Task: estimate the HSE06-D3(BJ)//r2SCAN+rVV10 result for the reaction O-WF5* + AlEt3 → O-WEtF4* + AlEt2F (ligand swap with a co-reactant; following O-H* + WF6 → O-WF5* + HF; the grafted W is bonded to one O of the surface) on hydroxylated (101) surface of α-cristobalite SiO₂, 4.9 OH nm⁻², all single silanols (1.63 nm² cell) (remark: not checked against measurements).
Answer: E_ads before reaction (negative = bound) -1.32 eV, overall reaction energy, from separated reactants to separated products -0.54 eV, reaction energy ΔE, separated reactants → separated products, at the most favorable site found -0.65 eV, reaction energy from separated reactants to adsorbed products, before desorption -2.04 eV and energy needed to release the adsorbed product into the gas phase 1.49 eV

Task: estimate the HSE06-D3(BJ)//r2SCAN+rVV10 result for the reaction Si-H* + MoO2Cl2 → Si-MoO2Cl* + HCl (ligand exchange on a hydrogen-ended surface) on Si(111) with one H atom bonded to every first-layer Si atom (1.15 nm² cell) (remark: not checked against measurements).
Answer: E_ads before reaction (negative = bound) -0.49 eV, overall reaction energy, from separated reactants to separated products 0.30 eV, reaction energy from separated reactants to adsorbed products, before desorption 0.03 eV and energy needed to release the adsorbed product into the gas phase 0.26 eV